DFT results

r²SCAN predicts that ZrAl2O5 [No. 63] ((001)-plane biaxial strain: +3%) (remark: doubtful) has a mean electron effective mass of 1.49 electron masses.
rev-vdW-DF2 gives Fe2SeTe [No. 99] ((001)-plane biaxial strain: -3.6%) a density of states within about 0.2 eV of the Fermi level of 0.686 states/eV per atom, a mean Fermi velocity of 2.715 10⁵ m/s, a spin polarisation near the Fermi level of 2.08 %, a largest spin moment on one atom of 1.826 μB, an energy relative to the unstrained cell of 27.94 meV/atom and a mean in-plane stress, positive in tension of -6.698 GPa.
GW (G0W0 from PBE) gives InAlPAs [P3m1] a computed smallest direct gap of 1.971 eV.
SevenNet-l3i5 (machine-learned potential) gives GaNO4 [No. 154] (remark: without LO-TO splitting) a highest zone-center phonon frequency of 1075 cm⁻¹.
r²SCAN gives VTiW2S8 [No. 35] a formation energy of -0.81 eV per atom.
GGA-PBE predicts that Sn2NiPdAg4 [No. 115] (remark: doubtful) has a density of states at the Fermi level of 0.450 states/eV per atom.
GGA-PBEsol gives HfVO4 [Pc] a volume of 10.4 Å³ per atom.
HSE06@PBE predicts that SnZn2GeN4 [No. 7] (pressure: 7.5 GPa) has a computed smallest direct gap of 2.213 eV.